First-principles data

2H-silicon, +2.25% [11-20]/[0001] shear strain by DFT-LDA -> elastic strain energy 1.514 meV atom⁻¹, shearing stress (τ) 1.100 GPa
MgPb2SeTe2 (Immm) by r2SCAN meta-GGA -> hole eff. mass (directional harmonic avg.) 0.231 m₀
CuNCO (Cm), +2.4% uniaxial strain along [010] by r2SCAN meta-GGA -> unit-cell edge length a 6.637 angstrom, unit-cell edge length b 11.73 angstrom, c-axis length 5.505 angstrom, mass per unit volume 3.274 g/cc, average nearest-neighbour interatomic distance 1.369 angstrom, shortest O–neighbor distance in the first coordination shell 1.177 angstrom
TaIr3Mg2 (P4/mmm, #123), under an applied pressure of 5 GPa by HSE06 hybrid DFT -> calculated energy gap 0.00 eV
Zr2InB (R-3m, #166) by HISS -> calculated energy gap 0.00 eV
Rb2CaCl2I2 (I4/mmm, #139) by rSCAN -> V/N 38.3 Å³/atom
CuAlSiO4 (I-4) by DFT (PBEsol) (remark: without LO-TO splitting) -> highest-frequency Γ mode without LO–TO splitting 924 cm^-1
thallium cadmium fluoride (Pm-3m, #221) by HSE06 hybrid DFT (remark: doubtful: two programs disagree under PBEsol) -> V/N 17.7 Å³/atom